low-density non-crystalline InGaZnO4 (mass density 5.24 g/cm³), mean spectrum of 8 random O atoms, defect-free, melt-quenched sample 7, broadened by 1 eV, energy scale aligned to the experimental peak of ZnO / r2SCAN with a full core hole (remark: such values missed their lab check; a learned potential made the glass) / O K-edge absorption threshold (taken at a cross-section of 0.25 Mb) 532.40 eV / O K-edge absorption centroid position in the 528–548 eV window 538.67 eV / position of the only O K-edge absorption peak 535.3 eV